Crystal, Space group, Case, Functional, Remark, Result
tetragonal YbScBi4O8I2, I4/mmm, -, TM, 4f levels left out, calculated bandgap 0.00 eV
monoclinic Pt4CuGa, C2/m, -, DFT-PBEsol, -, "near-Fermi-level density of states (DOS, window half-width ≈ 0.2 eV) 0.492 states/eV per atom"
orthorhombic ordered Ge0.5Si0.5O2(010) slab, Cmmm, t_film = 12.3 Å, r2SCAN+D3(BJ)-ATM, -, ionization energy 8.12 eV
Au4Li3, Immm, -, hybrid DFT (HSE06), -, calculated bandgap 0.00 eV